## La (Im-3m)
DFT (r2SCAN) results
remark: doubtful: the cell is unstable against strain in DFT
elastic stiffness constant C11: -17.75 GPa
elastic stiffness constant C12: 46.46 GPa
elastic stiffness constant C44: 2.73 GPa
measured: C44 10 GPa (bcc, bcc phase, stabilised by temperature)

## silicon tetrachloride (I-43m)
rVV10 results
elastic stiffness constant C11: 5.21 GPa
elastic stiffness constant C12: 6.64 GPa
elastic stiffness constant C44: 6.78 GPa

## CoPd2PtSi5 (P3m1)
PET-OMat-S (machine-learned potential) results
elastic stiffness constant C11: 146.8 GPa
elastic stiffness constant C12: 137.6 GPa
elastic stiffness constant C13: 107.0 GPa
elastic stiffness constant C33: 186.4 GPa
elastic stiffness constant C44: -29.79 GPa

## As2CaGe (I-42d), at 0.5 GPa
DFT (LDA) results
elastic stiffness constant C11: 120.3 GPa
elastic stiffness constant C12: 53.75 GPa
elastic stiffness constant C13: 36.27 GPa
elastic stiffness constant C33: 38.37 GPa
elastic stiffness constant C44: 6.33 GPa

## Ag2HfO6W (R3)
SevenNet-l3i5 (machine-learned potential) results
elastic stiffness constant C11: 162.9 GPa
elastic stiffness constant C12: 102.0 GPa
elastic stiffness constant C13: 43.27 GPa
elastic stiffness constant C33: 71.68 GPa
elastic stiffness constant C44: -9.96 GPa

## Au3CuNi8 (P-6m2)
PET-OMat-S (machine-learned potential) results
elastic stiffness constant C11: 211.6 GPa
elastic stiffness constant C12: 229.1 GPa
elastic stiffness constant C13: 68.23 GPa
elastic stiffness constant C33: 353.6 GPa
elastic stiffness constant C44: 4.91 GPa

## CoPTe (P213)
DFT (r2SCAN) results
remark: doubtful
elastic stiffness constant C11: 297.6 GPa
elastic stiffness constant C12: 25.37 GPa
ν_VRH: 0.152
speed of sound (longitudinal, polycrystalline): 5.931 km/s

## CrIr2Ge (Fm-3m)
PET-OMat-S (machine-learned potential) results
remark: doubtful: the cell is unstable against strain in DFT
elastic stiffness constant C11: 63.73 GPa
elastic stiffness constant C12: 270.9 GPa
elastic stiffness constant C44: 46.71 GPa

## Nb4V (I4/m)
PET-OMat-S (machine-learned potential) results
elastic stiffness constant C11: 184.7 GPa
elastic stiffness constant C12: 181.8 GPa
elastic stiffness constant C13: 145.7 GPa
elastic stiffness constant C33: 217.1 GPa
elastic stiffness constant C44: -15.16 GPa

## ClCsF2 (R-3m)
PET-MAD-S 1.6 (machine-learned potential) results
elastic stiffness constant C11: 23.99 GPa
elastic stiffness constant C12: 14.81 GPa
elastic stiffness constant C13: 10.86 GPa
elastic stiffness constant C33: 9.00 GPa
elastic stiffness constant C44: -2.87 GPa

## CaIn2Te4 (I422)
DFT (r2SCAN) results
elastic stiffness constant C11: 29.17 GPa
elastic stiffness constant C12: 28.89 GPa
elastic stiffness constant C13: 13.68 GPa
elastic stiffness constant C33: 72.88 GPa
elastic stiffness constant C44: 14.81 GPa

## Y2BiN2 (I4/mmm)
hybrid DFT (HSE06) results
remark: doubtful: the cell is unstable against strain in DFT
elastic stiffness constant C11: 49.64 GPa
elastic stiffness constant C12: 50.68 GPa
elastic stiffness constant C13: 22.93 GPa
elastic stiffness constant C33: 38.56 GPa
elastic stiffness constant C44: 3.83 GPa

## Cr2O8PbSr (I-4m2), on the lattice of SrCaCr2O8
DFT (r2SCAN) results
elastic stiffness constant C11: 162.9 GPa
elastic stiffness constant C12: 35.47 GPa
elastic stiffness constant C13: 59.45 GPa
elastic stiffness constant C33: 231.4 GPa
elastic stiffness constant C44: 20.24 GPa

## silver (I4/mmm)
DFT (r2SCAN) results
remark: doubtful: the cell is unstable against strain in DFT
elastic stiffness constant C11: 93.40 GPa
elastic stiffness constant C12: 110.5 GPa
elastic stiffness constant C13: 100.0 GPa
elastic stiffness constant C33: 111.2 GPa
elastic stiffness constant C44: 52.27 GPa

## NOV6 (R-3)
DFT (r2SCAN) results
remark: doubtful: the cell is unstable against strain in DFT
elastic stiffness constant C11: -325.4 GPa
elastic stiffness constant C12: 848.5 GPa
elastic stiffness constant C13: 164.5 GPa
elastic stiffness constant C33: 382.2 GPa
elastic stiffness constant C44: -670.8 GPa

## CoCuRhW (F-43m)
MACE-MPA-0 (machine-learned potential) results
remark: doubtful: the cell is unstable against strain in DFT
elastic stiffness constant C11: 210.8 GPa
elastic stiffness constant C12: 264.2 GPa
elastic stiffness constant C44: 131.9 GPa